Calculated properties

SrScSb (P4/nmm), (1 0 0) facet, 11.3 Å slab by DFT (PBEsol) → density of states N(E) averaged over approximately E_F ± 0.2 eV 1.219 states/eV per atom
CoPd, film with its surfaces parallel to the (0001) planes, t_film ≈ 8 Å, surface ∥ parent {111}_cubic by PBEsol+SOC → density of states N(E) averaged over approximately E_F ± 0.2 eV 1.056 states/eV per atom, maximum local spin moment 1.833 μB, largest orbital moment magnitude on any atom 0.114 μB
Nb5Mo4 (P-3m1), (10-10) surface, 7.8 Å film by DFT (PBEsol) → density of states N(E) averaged over approximately E_F ± 0.2 eV 0.902 states/eV per atom
IrCo3Ni (R3m) by DFT (PBEsol) → density of states N(E) averaged over approximately E_F ± 0.2 eV 1.319 states/eV per atom, spin polarization around the Fermi energy -36.97 %, G_VRH 129.2 GPa, Young's modulus E in the Hill approximation 330.9 GPa, elastic tensor component C11 479.3 GPa, elastic tensor component C12 175.2 GPa
Au5Zn4Ge (P4/mmm), (1 0 1) facet, 12.5 Å slab by HSE12s → density of states N(E) averaged over approximately E_F ± 0.2 eV 0.224 states/eV per atom
Sc3Rh2PdGa3 (P-62m), (10-10) facet, 18.6 Å slab by hybrid DFT (HSE06) (remark: doubtful) → density of states N(E) averaged over approximately E_F ± 0.2 eV 0.546 states/eV per atom
Ti2VGe2 (P4/mbm), (1 0 1) facet, 7.7 Å slab by DFT (r2SCAN) → density of states N(E) averaged over approximately E_F ± 0.2 eV 0.729 states/eV per atom
Ni2AgIn2, film with its surfaces parallel to the (11-20) planes, approx. thickness 9 Å, Au instead of the outermost Ag by BEEF-vdW (remark: doubtful) → density of states N(E) averaged over approximately E_F ± 0.2 eV 0.603 states/eV per atom
Mg2Ni4C (I41/amd), (001) surface, 16.8 Å film by BEEF-vdW → density of states N(E) averaged over approximately E_F ± 0.2 eV 0.641 states/eV per atom
Sr2Pd2Zn3 (C2/m), (010) surface, 10.3 Å film by r2SCAN+D3(BJ)-ATM → density of states N(E) averaged over approximately E_F ± 0.2 eV 0.423 states/eV per atom
AgInSn3 (C2/m) by r2SCAN+SOC → density of states N(E) averaged over approximately E_F ± 0.2 eV 0.442 states/eV per atom
cherepanovite (RhAs) by TM → density of states N(E) averaged over approximately E_F ± 0.2 eV 0.475 states/eV per atom
Y6AsN2S2 (C2/m), (1 1 0) facet, 15.9 Å slab by DFT (LDA) → density of states N(E) averaged over approximately E_F ± 0.2 eV 0.479 states/eV per atom
Co2Ag3Cu (P3m1), (11-20) facet, 8.1 Å slab by DFT (PBEsol) → density of states N(E) averaged over approximately E_F ± 0.2 eV 0.806 states/eV per atom, spin polarization around the Fermi energy -55.83 %, maximum local spin moment 1.790 μB
TaMoO4 (Cmmm) by DFT (r2SCAN) → density of states N(E) averaged over approximately E_F ± 0.2 eV 0.574 states/eV per atom
TaRuSi (Pnma), (010) surface, 7.7 Å film by DFT (r2SCAN) → density of states N(E) averaged over approximately E_F ± 0.2 eV 0.794 states/eV per atom
YRhAl4Ge2 (R-3m), (11-20) facet, 6.1 Å slab by HSEsol → density of states N(E) averaged over approximately E_F ± 0.2 eV 0.299 states/eV per atom
Pb8Te, film with its surfaces parallel to the (001) planes, approx. thickness 10 Å, Sr instead of the outermost Pb by SG4 (remark: doubtful) → density of states N(E) averaged over approximately E_F ± 0.2 eV 0.737 states/eV per atom
W6Ag, film with its surfaces parallel to the (110) planes, ~8 Å slab cut parallel to {521} of the cubic parent structure, with Ta occupying the outermost W sites by DFT (PBEsol) → density of states N(E) averaged over approximately E_F ± 0.2 eV 0.862 states/eV per atom
CaMg5Cu2 (Immm), (1 0 0) facet, 10.2 Å slab by HSE12s (remark: doubtful) → density of states N(E) averaged over approximately E_F ± 0.2 eV 0.544 states/eV per atom
Ta4FeZn (P4/mcc), (1 0 1) facet, 3.9 Å slab by DFT (PBEsol) → density of states N(E) averaged over approximately E_F ± 0.2 eV 1.177 states/eV per atom
La3Pd6Zn2Al (P-3m1), (10-10) surface, 4.9 Å film by hybrid DFT (HSE06) → density of states N(E) averaged over approximately E_F ± 0.2 eV 0.367 states/eV per atom
HfTi4C2N3 (C2/m) by DFT (PBEsol) → density of states N(E) averaged over approximately E_F ± 0.2 eV 0.324 states/eV per atom, G_VRH 198.9 GPa, Young's modulus E in the Hill approximation 481.7 GPa, Poisson's ratio from the Hill-averaged bulk and shear moduli 0.211, polycrystalline longitudinal sound velocity 8.672 km s⁻¹, v_t (polycrystal) 5.247 km s⁻¹
Ta2CN (Cmc21), (1 1 0) facet, 12.4 Å slab by WC → density of states N(E) averaged over approximately E_F ± 0.2 eV 0.475 states/eV per atom